Q: What does vdW-DF3-opt1 give for cubic KTaO3?
A: The computed band gap is 2.1 eV.
In the lab, it shows a band gap of 3.57 eV (cubic perovskite, electroreflectance).

Task: estimate the CAM-B3LYP result for TeOI2 (P21/c) (at 1 GPa).
Answer: computed band gap 3.9 eV

Task: estimate the WC result for MnPtNiIn intermetallic (F-43m, cubic) (4 GPa).
Answer: computed band gap 0.0 eV

Task: estimate the HSE06 hybrid DFT result for Au8Ag (I4/mmm) (+1% uniaxial strain along [110], other dimensions held).
Answer: computed band gap 0.0 eV

Task: estimate the r2SCAN meta-GGA result for V2CrRh5 intermetallic (Imm2, orthorhombic) (remark: doubtful).
Answer: computed band gap 0.0 eV

Task: estimate the revM11 result for SiSe2 (P2_1/c, monoclinic).
Answer: computed band gap 8.2 eV
In the lab, SiSe2 (phase not stated) shows a band gap of 2.4 eV.

Task: estimate the optB88-vdW result for MgSiB4 (P6/mmm, hexagonal).
Answer: computed band gap 0.0 eV

Task: estimate the PBEsol+DMFT result for CuCo7 (P-6m2).
Answer: computed band gap 0.0 eV

Task: estimate the HSEsol result for Sc3AuO6 (P-1).
Answer: computed band gap 3.4 eV

Q: What does HSE12s give for Cr2Ru (Fd-3m)?
A: The computed band gap is 0.0 eV.

Q: What does SCAN+rVV10 give for La3FeInS7 (lanthanum iron indium sulfide) (P6_3, hexagonal) (remark: not the ground state)?
A: The computed band gap is 0.0 eV.

Q: What does HSE06 hybrid DFT give for Cd2Zn3STe4 (R3m)?
A: The computed band gap is 1.1 eV.

Task: estimate the HSE03 result for η-AuSn4 (Ccce, orthorhombic).
Answer: computed band gap 0.0 eV

Task: estimate the HSE06 hybrid DFT result for BaSrSc4O8 (barium strontium scandium oxide) (P1, triclinic).
Answer: computed band gap 5.2 eV

Task: estimate the HSE06 hybrid DFT result for FeNi4Zn2Sn (P4/mmm) (on the lattice of FeIr4Zn2Sn).
Answer: computed band gap 0.0 eV

Task: estimate the HSE06 hybrid DFT result for FrRb2Ag3Sb2 (francium rubidium silver antimonide) (R-3m, rhombohedral).
Answer: computed band gap 1.8 eV